KMg3In2 in Immm
functional: DFT (r2SCAN)
resistivity times mean free path along worst axis: 28.2 ×10⁻¹⁶ Ω m²